DFT results

1. CdSbS₂Cl (space group Pnma, no. 62): DFT (PBE) formation energy -0.58 eV per atom
2. AlIn₅N₄As₂ (space group Cm, no. 8): DFT-LDA V/N 17.6 Å³/atom
3. Sn₄CuPd₃ (space group P-3m1, no. 164), (10-10)-oriented surface, 7.1 Å thick film: optB88-vdW (remark: doubtful) electronic density of states near the Fermi level (within about 0.2 eV) 0.496 states/eV per atom
4. Hf₂S (space group P6₃/mmc, no. 194), (10-10)-oriented surface, 8.8 Å thick film: vdW-DF-cx (remark: doubtful: it includes the strain energy of another functional's geometry) E_surf 2.51 J m⁻²
5. CdZn4Se5 (space group R3m), (11-20) surface, 8.2 Å film: DFT (PBE) conduction band minimum below the vacuum level 4.05 eV
6. Si₄GeC₃ (space group P-43m, no. 215), P at the Ge position (PGe), site fraction 1/4: DFT (PBEsol) (remark: doubtful: it includes the strain energy of another functional's geometry) substitution energy -2.51 eV
7. W₃Nb₂ (space group I4/mmm, no. 139), neutral antisite W on the Nb sublattice (WNb), 25-atom simulation cell, W-rich chemical potentials: DFT-LDA (remark: doubtful: it includes the strain energy of another functional's geometry) defect formation energy -0.05 eV
8. GaSb (space group I-4m2, no. 119), (100)-oriented surface, 8.3 Å thick film: DFT (PBE) vacuum work function 4.47 eV [observed: GaSb (F-43m): work function = 4 eV (single crystal, (100) face, p-type)]